According to DFT-r2SCAN, Bi3BO6 (space group Pnma) has an energy separation between the two highest valence bands of 0.03 eV.
According to r²SCAN+rVV10, Cs2LiAlBr6 (space group Fm-3m) has an energy separation between the two highest valence bands of 0.00 eV.
According to r²SCAN+rVV10, KZn2TlSb2 (space group P-3m1) has an energy separation between the two highest valence bands of 0.02 eV.
At the r²SCAN+rVV10 level, SbCl3F2 (space group I-4) shows an energy separation between the two highest valence bands of 0.01 eV.
At the DFT-r2SCAN level, La2O2Te (space group I4/mmm) shows an energy separation between the two highest valence bands of 0.00 eV.
At the DFT-r2SCAN level, YSc2AlS6 (space group R3) shows an energy separation between the two highest valence bands of 0.00 eV.
According to r²SCAN+rVV10, CsYCdSe3 (space group Cmcm) has an energy separation between the two highest valence bands of 0.02 eV.
At the r²SCAN+rVV10 level, K2AuAt (space group P21/m) shows an energy separation between the two highest valence bands of 1.38 eV.
According to DFT-r2SCAN, RbLiZnO2 (space group I-4m2) has an energy separation between the two highest valence bands of 0.09 eV.
At the DFT-r2SCAN level, Ca6SnO8 (space group Fm-3m) shows an energy separation between the two highest valence bands of 0.00 eV.
At the DFT-r2SCAN level, CaMgO2 (space group Pnma) shows an energy separation between the two highest valence bands of 0.00 eV.
According to r²SCAN+rVV10, Tl3VS4 (space group I-43m) has an energy separation between the two highest valence bands of 0.04 eV.